Ca2Ta2O7(110) surface (C2/m, #12), 16.3 Å slab by DFT-r2SCAN → ionization energy 6.8 eV
YLuS3 (Cmcm), (110) surface, 14.3 Å film by mBEEF → ionization energy 5.8 eV
ScSe2 (C2/m), (001) surface, 5.2 Å film by DFT-PBEsol → ionization energy 5.1 eV
InAl4PSb4(100) surface (I-4, #82), 9.6 Å slab by DFT-PBEsol → ionization energy 5.0 eV
WSe2, two-dimensional structure by DFT-r2SCAN → ionization energy 5.3 eV
ordered CdS0.4Se0.6(100) surface (C2, #5), 9.5 Å slab by DFT-PBEsol → ionization energy 5.7 eV
MgCd2S3(010) surface (Cmc2_1, #36), 10.6 Å slab by DFT-HSE06 → ionization energy 6.7 eV
Cs2TeO2F4(010) surface (C2/m, #12), 6.3 Å slab by DFT-PBEsol → ionization energy 5.9 eV
ordered BaS0.25Se0.75(11-20) surface (R-3m, #166), 4.6 Å slab by DFT-r2SCAN → ionization energy 4.4 eV
WMo2Se3Te3, neutral Te-on-Se antisite (next to 3 Mo) in a sheet, supercell of 27 atoms by r²SCAN+rVV10 (remark: doubtful) → ionization energy 5.1 eV
RbInPo(001) surface (Cmcm, #63), 13.8 Å slab by TM → ionization energy 3.4 eV
Ca2LaTaO6(010) surface (C2/m, #12), 11.7 Å slab by r²SCAN+D3(BJ)-ATM → ionization energy 5.6 eV
ordered Mg0.25Zn0.75O, (100) slab, approximately 11 Å thick, with Cd on the outermost Zn sites by DFT-HSE06 → ionization energy 3.9 eV
ordered InP0.5Sb0.5(010) surface (Ima2, #46), 11.0 Å slab by HISS+SOC → ionization energy 5.1 eV
LaOBr, (101) slab, ~14 Å thick by MGGAC → ionization energy 4.7 eV
ZrOTe (P4/nmm, #129), two-dimensional structure, 1-layer-thick film by DFT-PBEsol → ionization energy 5.1 eV
NiAlS2(110) surface (I-42d, #122), 7.3 Å slab by DFT-PBEsol → ionization energy 5.5 eV
α-BaCu2S2(001) surface, 10.2 Å slab by DFT-HSE06 → ionization energy 3.2 eV
SrZnAsF, (100) slab, approximately 8 Å thick, with P on the outermost As sites by vdW-DF2 → ionization energy 3.9 eV
SnSSe (C2/c, #15), two-dimensional structure, 1-layer-thick film by rVV10 → ionization energy 6.4 eV
SrMg2I6 (C2/m), sheet, 1 layer by r²SCAN+D3(BJ) → ionization energy 6.8 eV
Sr2CuGe2O7(100) surface (P-42_1m, #113), 4.1 Å slab by r²SCAN+D3(BJ) → ionization energy 5.2 eV
CoAsO4 (C2/m), sheet, 1 layer by TASK → ionization energy 7.6 eV
RaS2(010) surface (C2/c, #15), 9.6 Å slab by DFT-r2SCAN → ionization energy 4.4 eV
Pb4SnSe2Te3(010) surface (Imm2, #44), 12.6 Å slab by HISS → ionization energy 4.8 eV
UTi2O6 (C2/m), (010) surface, 7.5 Å film by EV93 → ionization energy 3.3 eV
perite (PbBiO2Cl), (110) surface, 10.2 Å slab by OFR2 → ionization energy 5.3 eV
Al2AsSb (P3m1), (11-20) surface, 6.3 Å film by DFT (LDA) → ionization energy 5.3 eV
ordered W0.6Mo0.4S2, neutral S-site vacancy (site 4 of 5) in a sheet, supercell of 30 atoms by BLYP → ionization energy 5.3 eV
Sr4SbTe2Cl(100) surface (I4/mmm, #139), 16.3 Å slab by DFT-PBEsol → ionization energy 3.7 eV
MgBeSe2(11-20) surface (P3m1, #156), 11.6 Å slab by DFT (LDA) → ionization energy 6.0 eV
InAlTe3(010) surface (Cc, #9), 12.9 Å slab by DFT-r2SCAN → ionization energy 5.2 eV